Simulation summary

r2SCAN gives Ni$_3$Hf on amorphous HfO$_2$ (remark: a learned potential made the glass; this method failed a lab check: effective work function on HfO₂) an effective work function of 3.935 eV.
r2SCAN+rVV10 with HSE06 band edges gives ZrS3 on In2Se3-oct (remark: this method failed a lab check: barrier for holes) a hole barrier from the lower sheet into the upper of -0.241 eV.
r2SCAN+rVV10 with HSE06 band edges predicts that a film of CsAgO (110) on KH (110) has a valence offset (film less substrate) of 0.30 eV and a conduction offset (film less substrate) of -1.47 eV.
r2SCAN with HSE06 band edges predicts that CoSi2 on Si(111), with segregated Au (remark: this method failed its lab check) has an electron barrier of 0.79 eV and a hole barrier of 0.33 eV.
r2SCAN with HSE06 band edges gives a CoAl contact to Si (110) (remark: this method failed its lab check) an electron barrier of 0.68 eV and a hole barrier of 0.44 eV.
r2SCAN+rVV10 predicts that CaZrO$_3$ (100) on a Rh (100) substrate (remark: an idealized interface; this method failed its lab check) has an inverse interface capacitance with frozen ions of -1.2 m²/F and an added equivalent oxide thickness with frozen ions of -0.4 Å.
r2SCAN+rVV10 gives Pm-3m VIr3(110) on Pnma GdScO3(100) a shortest distance across of 1.81 Å and an interface dipole of 0.74 eV.
r2SCAN+rVV10 gives Mo (100)/1L BiOCl a unrelaxed work of separation of 1.003 J/m², a spacing of 2.28 Å, a work function of the contact of 4.000 eV and a change of vacuum level on adding the sheet of 0.150 eV.
r2SCAN+rVV10 gives R-3m Ba2NF(10-14) on P-4m2 AlInAs2(100) [zincblende (110)] a work of separation of 0.84 J/m², a shortest distance across of 1.80 Å and an interface dipole of -2.09 eV.
HSE06 predicts that As_Si at the Ti$_5$Si$_3$(0001)/Si(111) interface (1.95×10¹⁴ per cm²) (remark: another sort of site lies lower; an idealized interface; the same calculation in r2SCAN failed its lab check) has an electron barrier of 0.64 eV and a hole barrier of 0.52 eV.
r2SCAN+rVV10 with HSE06 band edges gives I213 Hg3S2Cl2(100) on P63/mmc BN(0001) a valence offset (film less substrate) of 0.14 eV and a conduction offset (film less substrate) of -2.30 eV.
r2SCAN+rVV10 with HSE06 band edges predicts that a film of NbSb$_2$ (001) on Gd$_3$NbO$_7$ (100) (remark: this method failed a lab check: a barrier's change between two metals on one substrate; 4f levels left out) has an electron barrier of 0.35 eV and a hole barrier of 3.91 eV.
r2SCAN+rVV10 predicts that BN (0001) (layered boron nitride structure) covered by Au (001) (remark: this method failed its lab check) has a work of separation of 0.51 J/m², a work of adhesion (at most twice the metal's surface energy) of 0.51 J/m² and a contact angle of 129 degrees. As measured, Au on BN (cubic) has a work of adhesion of 0.189 J/m² (polycrystal, liquid metal, high pressure high temperature contact, from solidified droplets, wetting angle).
r2SCAN with hybrid band edges gives InP with an amorphous MgO overlayer (remark: a learned potential made the glass; this method failed its lab check) an electron barrier of 2.18 eV and a hole barrier of 2.151 eV.
r2SCAN gives a TiSi$_2$ contact to GaN (000-1) an interface energy of 1.36 J/m².
r2SCAN with HSE06 band edges predicts that largely disordered Y3Ti on amorphous ZrO2 with 7 O/nm² between them (remark: a learned potential made the glass; doubtful) has a hole barrier of 4.394 eV.
r2SCAN+rVV10 gives Ir (100) on a BaSrTi$_2$O$_6$ (110) [perovskite (100)] substrate (remark: this method failed a lab check: work of separation) a work of separation of 2.96 J/m².
r2SCAN with hybrid band edges gives 1L MoS$_2$ with an amorphous B$_{0.8}$Si$_{0.2}$O$_{1.6}$ overlayer (remark: a learned potential made the glass; this method failed its lab check) an electron barrier of 3.553 eV and a hole barrier of 4.742 eV.
r2SCAN gives a ZrNi$_2$Ga contact to AlN (0001) an interface energy of 1.72 J/m².
r2SCAN+rVV10 predicts that ZnSiAs$_2$ (100) on a BaSrTi$_2$O$_6$ (110) [perovskite (100)] substrate has a work of separation of 0.39 J/m², a shortest distance across of 2.74 Å and an interface dipole of -0.92 eV.
r2SCAN gives crystalline Sc3Zr on amorphous HfO2 with 4.5 O/nm² between them (remark: a learned potential made the glass) a work function of the parted electrode of 3.288 eV and a unrelaxed work of separation of 4.183 J/m².
r2SCAN predicts that amorphous Mg0.8Y0.2O1.1 on GaN (remark: a learned potential made the glass) has an insulator density of 3.491 g/cm³ and an insulator's optical permittivity of 3.137.
dielectric-dependent PBE0 gives GaN with an amorphous Hf$_2$Y$_2$O$_7$ overlayer (remark: a learned potential made the glass) a theoretical insulator gap of 6.184 eV.
r2SCAN+rVV10 gives Hf (0001) on a GaP (110) substrate a shortest distance across of 2.44 Å and an interface dipole of 0.02 eV.